Calculations on LuIr₃Sn₂ (#183) with DFT-r2SCAN (remark: with spin-orbit coupling) yield a ΔE vs. competing phases of 147 meV/atom.

Calculations on Tb₃AsSe₃ (#214) with r²SCAN+rVV10 yield a ΔE vs. competing phases of 16 meV/atom.

Calculations on Li16Zn8Al16Se37S2 (P1) with r²SCAN+rVV10 yield a ΔE vs. competing phases of 39 meV/atom.

With DFT-r2SCAN, we obtain for Ir₂TlAs₂ (#139) (remark: with spin-orbit coupling) a ΔE vs. competing phases of 127 meV/atom.

Calculations on AgBeAlTe3 (Cc) with r²SCAN+rVV10 yield a ΔE vs. competing phases of 24 meV/atom.

With r²SCAN+U, we obtain for SrCa₁₅YCu₃₁O₆₄ (#1) a ΔE vs. competing phases of 21 meV/atom.

Calculations on PbGd15O24 (P1) with DFT-r2SCAN yield a ΔE vs. competing phases of 13 meV/atom.

With DFT-r2SCAN, we obtain for Zn₂Be₂Se₃S (#31) a ΔE vs. competing phases of 42 meV/atom.

With DFT-r2SCAN, we obtain for TiCoB₃ (#63) a ΔE vs. competing phases of 34 meV/atom and a N(EF) of 0.17 per eV per atom.

With r²SCAN+rVV10, we obtain for Cs₄KAu₄Br (#123) (remark: with spin-orbit coupling) a ΔE vs. competing phases of 32 meV/atom.

With r²SCAN+rVV10, we obtain for W₈SnBi (#107) (remark: with spin-orbit coupling) a ΔE vs. competing phases of 112 meV/atom.

With r²SCAN+rVV10, we obtain for Mg8Al11Sn8As27 (I-4) a ΔE vs. competing phases of 35 meV/atom.

With DFT-r2SCAN, we obtain for Sc2Ta3Hg2C4 (R-3m) (remark: with spin-orbit coupling) a ΔE vs. competing phases of 37 meV/atom.

With DFT-r2SCAN, we obtain for Mg₃Cr₂O₉ (#63) a ΔE vs. competing phases of 32 meV/atom.

With DFT-r2SCAN, we obtain for Ni₃Ta₇O₂₀ (#65) a ΔE vs. competing phases of 60 meV/atom and an atomization energy per atom of 6.90 eV/atom.

Calculations on TiNbWPb (#139) with DFT-r2SCAN yield a ΔE vs. competing phases of 85 meV/atom.

With DFT-r2SCAN, we obtain for ScCoGa5 (P4/mmm) a ΔE vs. competing phases of -22 meV/atom and a N(EF) of 0.29 per eV per atom.

Calculations on Sn₂GeO₆ (#60) with DFT-r2SCAN yield a ΔE vs. competing phases of 33 meV/atom and an atomization energy per atom of 4.87 eV/atom.

With r²SCAN+rVV10, we obtain for Si16S31 (P1) a ΔE vs. competing phases of 45 meV/atom.

With DFT-r2SCAN, we obtain for W₄Mo₄Re₃Si₂₂ (#12) (remark: with spin-orbit coupling) a ΔE vs. competing phases of 41 meV/atom.

Calculations on NaY₁₁Zr₃TcO₂₄ (#1) with DFT-r2SCAN yield a ΔE vs. competing phases of 95 meV/atom and an atomization energy per atom of 7.01 eV/atom.

Calculations on Ti₃CrC₄ (#166) with DFT-r2SCAN yield a ΔE vs. competing phases of 36 meV/atom and a N(EF) of 0.20 per eV per atom.

With DFT-r2SCAN, we obtain for Sr₄La₂Bi₂Mg₃NiTa₄O₂₄ (#2) a ΔE vs. competing phases of 27 meV/atom.

With DFT-r2SCAN, we obtain for LaEuN₃ (#63) a ΔE vs. competing phases of 19 meV/atom and a N(EF) of 0.38 per eV per atom.